Calculated properties

crystal, symmetry, case, theory, remark, result
amorphous In-Zn-O with In:Zn = 1:5, -, "O atom (bonded to 4 Zn; 2.98 Å from the defect) at an O vacancy holding one H (charge -1; as H on metal; the missing O was bonded to 4 Zn; nearest metals Zn at 1.8 Å, Zn at 1.9 Å, Zn at 2.1 Å, Zn at 2.7 Å and Zn at 3.1 Å)", LAK on r²SCAN geometries, "such values missed their lab check; a learned potential made the glass; it may ionize in a larger cell; metals trap two of the electrons, and in HSE06 such forms are almost never as stable as charge +1", ¹⁷O quadrupolar coupling constant C_Q -2.03 MHz
wz-GaN with a cation-site Dy concentration of 33.3%, -, "stress-free, one quasi-random Ga32Dy16N48 cell, lowest unconstrained path found for polarization reversal in 48 formula units", r²SCAN+rVV10, 4f levels left out, transition-state cell volume normalised by the number of cation sites 27.08 Å^3; c/a at the transition state 1.608; theoretical Eg (at the transition state) 1.8 eV
reaction SiC* → C* + Si* on Co/Si-terminated CoSi(100), -, -, harmonic transition-state theory on rev-vdW-DF2, this method missed its lab check on barriers; the surface itself rearranges, "log₁₀(k_−1/s⁻¹), reverse step, per site with θ = 1 for each reacting adsorbate, T = 300 °C 9.9"
Si(111) with every top Si atom bearing a single F, -, "etch step (*Si)3Si• + CF3I(g) → (*Si)3SiI + CF3(g) (the dangling bond taking I from CF3I), 1.15 nm² cell", HSE06-D3(BJ)//r²SCAN+rVV10 with a CCSD(T) cluster correction, not checked against measurements, "adsorption energy of the reactant in the initial state, negative when bound -0.35 eV; ΔE_rxn (separated reactants → separated products) -0.67 eV; reaction energy with products still adsorbed, relative to the separated reactants -0.77 eV; ΔE_des of the gaseous product 0.10 eV"
"surface-bound Mo(NH3)(OH) on (001)-oriented, Mo/N-terminated beta-phase Mo2N", -, -, rev-vdW-DF2, this method missed its lab check, "ΔEf [Mo(s), NH3(g), H2O(g), H2(g) reference] -0.87 eV"
F occupying the oxygen site in amorphous 3:1:2 In-Ga-Zn oxide, -, "at an O site originally bonded to In at 2.08 Å, In at 2.16 Å, In at 2.20 Å, In at 2.28 Å", DFT-HSE06, a learned potential made the glass; not checked against measurements; one site in one model, "V_O filling energy per ½F2 (charge 0 vacant, +1 occupied, εF at the CBM, negative if energy is released) -3.97 eV; V_O filling energy per ½F2 (charge +2 vacant, +1 occupied, εF at the CBM, negative if energy is released) -4.65 eV"
β-silicon nitride, "P63/m, no. 176", "Se_N, in its lowest form at each charge", DD-r²SCAN, a doubtful state; not checked against measurements, "defect relaxation volume in charge state -1 at EF = E_VBM 13.0 Å^3; relaxation volume of the defect with charge -1, electron chemical potential at the CBM 10.8 Å^3; formation energy shift per percent of tensile biaxial (001) strain, q = -1, at EF = EV -496 meV/%; strain derivative of the defect formation energy for uniaxial stress along [100] (tensile strain positive), charge state -1, EF at the VBM, minimum over defect orientations -212 meV/%; maximum strain derivative of the defect formation energy over orientations, uniaxial tension along [100], charge state -1, Fermi level at the VBM -84 meV/%"
amorphous phase of In-Ga-Zn-O with 1:2:1 cation stoichiometry, -, "O atom (bonded to 1 In, 2 Ga and 1 Zn; 3.22 Å from the defect) at an O vacancy (charge +2; the missing O was bonded to 1 Ga and 3 Zn; nearest metals Zn at 2.2 Å, Zn at 2.4 Å, Ga at 2.7 Å, Zn at 2.9 Å and In at 3.5 Å)", LAK on r²SCAN geometries, such values missed their lab check; a learned potential made the glass, ¹⁷O quadrupolar coupling constant C_Q 1.50 MHz
quartz (silica), "P3221, no. 154", "Al_Si–As_Si pair, charge -1, spin 1/2, about C1 symmetry, nucleus: Si with 4 O at 1.61 to 1.62 Å, 3.12 Å from the atom with the most spin", PBEsol on HSE06 geometries, this charge is never the stable one, net unpaired spin inside the atomic Voronoi polyhedron 0.006 electrons
the Σ33 (441)[1-10] symmetric tilt grain boundary in fcc Au, -, -, DFT-r2SCAN, not checked against measurements, work of separation into two free surfaces 1.64 J/m^2
wurtzite GaN with Zn on 12.5% of the cation sites and Zr on 12.5% of the cation sites, -, "stress-free, one quasi-random Ga36Zn6Zr6N48 cell", r²SCAN+rVV10, not checked against measurements, thickness coupling coefficient kt² 7.3 %
zircon-type hafnium silicate, -, "Ge_Hf, in its lowest form at each charge", DFT-HSE06, not checked against measurements, "(-2/0) level relative to the valence band maximum 3.93 eV; pressure derivative of the (0/-2) level position above the valence-band maximum 63 meV/GPa; pressure coefficient of the (0/-2) transition level relative to the conduction band, as depth below the CBM -39 meV/GPa"
reduced-density amorphous InGaZnO4 (ρ = 5.24 g cm⁻³), -, "Zn atom (bonded to 4 O at 1.97 to 2.12 Å), defect-free, quenched sample 6", HSE06 on r²SCAN geometries, such values missed their lab check; a learned potential made the glass, ⁶⁷Zn quadrupole coupling C_Q (eQV_zz/h) 33.6 MHz
polar orthorhombic (Pca21) HfO2, -, "(001) film at +1% biaxial strain, lowest unconstrained path found for polarization reversal in 32 formula units", DFT (LDA), not checked against measurements, "transition-state energy for polarization switching, relative to the initial polar state 37.9 meV per formula unit"
a-LaAlO3, -, "reaction La-O + NH3 → La-NH2 + H-O of one molecule with one La-O bond, at one 2.45 Å bond picked as typical, with the attacked La bonded to 6 O, and the leaving O to 1 Al and 3 La at angles of 99°, 112° and 121° to the bond", r²SCAN+rVV10, a learned potential made the glass; other bonds change too; the attacked bond doesn't fully break, reaction-energy zero-point correction ΔZPE (free gas and pristine glass as reference) 0.09 eV
the gas-phase dissociative ionization e⁻ + GeH2FCl → GeH2F + Cl⁺ + 2 e⁻, -, -, r²SCAN-D4//ωB97X-D3(BJ), not checked against measurements, thermodynamic threshold energy at 0 K 17.17 eV